DFT results

According to r²SCAN+rVV10, monoclinic Ge2TeSe [No. 8] has a density of 5.81 g/cm³ and a cohesive energy of 3.43 eV/atom.
At the r²SCAN level, BaSr3Pd [Pm-3m] shows a density of 3.61 g/cm³, an energy above competing phases of 23 meV/atom, a cohesive energy of 2.58 eV/atom and a states at Fermi level of 0.58 per eV per atom.